Calculated properties

At the PBE+D3(BJ) level, a 2D slab of BiSbTe$_3$ (P2/m, no. 10) (1 layer) shows a cleaving energy of 0.44 J m⁻². According to SevenNet-0+D3(BJ) (machine-learned potential), a 2D slab of Sn$_3$Se$_4$S$_2$ (P$\bar{1}$, no. 2) (2 layers) has a cleaving energy of 0.32 J m⁻². At the rev-vdW-DF2 level, a 2D slab of 2H-WTe$_2$ (P6$_3$/mmc, no. 194) (1 layer) shows a cleaving energy of 0.35 J m⁻². At the PBE+D3(BJ) level, a sheet of alpha-SnO (P4/nmm) (1 layer) shows a cleaving energy of 0.55 J m⁻². According to optB88-vdW, a 2D slab of 1T-TiSe$_2$ (3 layers) has a cleaving energy of 0.42 J m⁻². At the PBE+D3(BJ) level, a 2D slab of BiSb$_5$Te$_9$ (Cm, no. 8) (2 layers) shows a cleaving energy of 0.45 J m⁻². According to PBE+D3(BJ), a 2D slab of In$_2$Te$_5$ (indium telluride) (Cmc2$_1$, no. 36) (2 layers) has a cleaving energy of 0.40 J m⁻². According to SevenNet-0+D3(BJ) (machine-learned potential), a 2D slab of In$_2$SeS (R3m, no. 160) (4 layers) has a cleaving energy of 0.29 J m⁻². According to r2SCAN+rVV10, a 2D slab of WMoSe$_4$ (tungsten molybdenum selenide) (C2/m, no. 12) (1 layer) has a cleaving energy of 0.36 J m⁻². According to PBE+D3(BJ), a 2D slab of Ga$_4$SeS$_3$ (Cm, no. 8) (3 layers) has a cleaving energy of 0.30 J m⁻². At the PBE+D3(BJ) level, a 2D slab of 3R-WS$_2$ (4 layers) shows a cleaving energy of 0.59 J m⁻². At the PBE+D3(BJ) level, a 2D slab of 3R-MoSe$_2$ (1 layer) shows a cleaving energy of 0.55 J m⁻². According to PBE+D3(BJ), a sheet of BiSbI6 (R3) (1 layer) has a cleaving energy of 0.21 J m⁻². According to r2SCAN+rVV10, a 2D slab of WMoTe$_4$ (tungsten molybdenum telluride) (Pmn2$_1$, no. 31) (2 layers) has a cleaving energy of 0.34 J m⁻². According to MACE-MPA-0+D3(BJ) (machine-learned potential), a sheet of InS (P63/mmc) (3 layers) has a cleaving energy of 0.33 J m⁻². According to PBE+D3(BJ), a 2D slab of BiSb$_3$Te$_6$ (Cm, no. 8) (2 layers) has a cleaving energy of 0.46 J m⁻².